Computed values

Q: What does r²SCAN on r²SCAN+rVV10 geometries give for a surface C atom (bonded to 3 H, and to N of the adsorbate; 1.1 Å above the adsorbate-free surface's top heavy atom) beside reacted NF3 (split into CH3F2N (with CH3 from the slab, with no bond to the surface) and F (on Si)) on CH3-terminated α-cristobalite SiO2(101) (4.9 Si-CH3/nm²) (coverage = 0.61/nm2) (remark: other products may be lower)?
A: The ground-state q_Bader(C) is 0.28 e and the C Bader charge (core-hole state, incl. hole charge) is -0.81 e.

Q: What does r²SCAN on r²SCAN+rVV10 geometries give for a C atom (in C6H13S; bonded to 3 H and C) of reacted HexSH (split into C6H13S (on Ru) and H (on Ru)) on bare Ru(0001) slab (coverage = 0.99/nm2) (remark: other products may be lower)?
A: The ground-state q_Bader(C) is -0.04 e, the C Bader charge (core-hole state, incl. hole charge) is -1.11 e and the core-hole-induced increase in the adsorbate's Bader electron count (overestimates CT) is 0.39.